First-principles data

| Crystal | Symmetry | Method | Volume [Å³/atom] |
|---|---|---|---|
| TaAg$_{3}$Pt$_{5}$ | #44 | PET-OMAD-S (machine-learned potential) | 15.6 |
| Pd$_{5}$Se$_{4}$ | #14 | DFT (r2SCAN) | 18.8 |